When Zr2Se3 [C2/m] is calculated with r2SCAN meta-GGA, the mean net atomic charge of Zr from Bader analysis is 1.81 e and the mean net atomic charge of Se from Bader analysis is -1.21 e.

We ran r²SCAN+rVV10 on YbBrCl2 [C2/m] and found that its EFG tensor eigenvalue Vzz for Br is -12.5 ×10²¹ V/m², its quadrupole asymmetry parameter for bromine is 0.36, its modulus of the bromine nuclear quadrupole coupling e²Qq/h is 93.0 MHz, its highest nuclear quadrupole resonance frequency of bromine is 47.5 MHz, its EFG tensor eigenvalue Vzz for Cl is -4.83 ×10²¹ V/m² and its quadrupole asymmetry parameter for chlorine is 0.12.